Computed values

PET-OMat-S+D3(BJ) (machine-learned potential) run on LuCaNaH₆ [No. 174], +0.8% biaxial strain parallel to (112̄0) finished: V/N = 11 A^3/atom
hybrid DFT (HSE06) run on Mg2SbAs3 [Cmc21], at 1.5 GPa finished: V/N = 27 A^3/atom
DFT (r2SCAN) run on Co₃PtB₂ [No. 42] finished: V/N = 10 A^3/atom
revTPSS run on CoNiAl [I4mm] finished: V/N = 11 A^3/atom